Computed values

Q: What does HSE06 give for interstitial Ni in monoclinic HfO2 (space group P21/c) (charge -1, spin 1/2, about C1 symmetry, nucleus: Hf with 7 O at 2.06 to 2.32 Å and 1 Ni at 2.56 Å, 2.56 Å from the atom with the most spin) (remark: this charge is never the stable one)?
A: The net spin on the atom (in its Voronoi cell) is 0.095 electrons, the net s spin on the atom (in its PAW sphere) is 0.001 electrons, the net p spin on the atom (in its PAW sphere) is 0.002 electrons and the net d spin on the atom (in its PAW sphere) is 0.088 electrons.

Q: What does r2SCAN-D4/SMD//B3LYP-D4 give for HF + Y(OH)2(OSi(OH)3)(H2O) → Si(OH)4 + YF(OH)2(H2O) in aqueous solution (1 M undissociated species in pure water, implicit solvent only) (remark: checked against only a few measurements; the continuum hydrates HF too weakly)?
A: The Gibbs energy of reaction at 25 °C is -46.4 kJ/mol.

Task: estimate the ωB97X-D3(BJ) result for the gas-phase oxidative addition RhCp(CO) + CH4 → RhH(CH3)Cp(CO).
Answer: reaction entropy at 298 K and 1 bar -146.6 J/(mol K) and zero-point contribution to the reaction enthalpy 6.6 kJ/mol

Q: What does rev-vdW-DF2 give for CH3Cl* → CH3* + Cl* on Al/Rh-terminated RhAl(110) (remark: this method missed its lab check)?
A: The activation barrier from the adsorbed reactant is 0.78 eV and the energy of the transition state relative to the gas-phase reactant is 0.30 eV.